Formula & Space group & Case & Theory & Remark & Result \\
\hline
Co4ZnIn3 & P4/mmm, #123 & - & HISS & - & bulk elastic modulus 168 GPa \\
LaAuO2 & Pnnm, #58 & - & PBEsol & - & average electron effective mass 0.39 m0 \\
Hf6CN2 & P-31m, #162 & -1.5% (10-10) biaxial strain & WC & - & calculated band gap 0.0 eV \\
Pb2B2SiO7 & P-42_1m, #113 & - & DD-r2SCANH & - & calculated smallest valence-to-conduction band gap at the same k-point 5.276 eV \\
AsSb & P6_3/mmc, #194 & - & MACE-MPA-0 (machine-learned potential) & doubtful: it includes the strain energy of another functional's geometry & formation energy per atom 0.1 eV atom⁻¹ \\
SrPbGe2O6 & Fm-3m, #225 & uniaxial strain ∥ [111]: -0.75% & r²SCAN & - & E_strain 0.844 meV atom⁻¹; uniaxial stress (+ tensile, − compressive) -2.884 GPa \\
Al7P6Sb & Cm, #8 & - & PBEsol & - & atomic volume 22 Å3/atom \\
ordered Sc0.25Al0.75N & R3m, #160 & - & LDA & - & average electron effective mass 1.15 m0 \\
Cd2Zn2Hg2S3Se3 & P1 & P1 order with 50% unlike pairs & Stillinger-Weber (force field) & - & total energy with respect to the Cm-ordered phase 2.004 meV atom⁻¹ \\
In3Ga4P4As3 & R3m, #160 & - & LDA & doubtful: the gap is so narrow that the bands may be crossed or inverted & calculated band gap 0.0 eV \\
Pd2NiPtGe2 & P-4m2 & - & SG4 & - & DOS within ~0.2 eV of EF 0.189 states/eV per atom \\
LiAlC & P6_3/mmc, #194 & - & LDA & - & average electron effective mass 0.32 m0 \\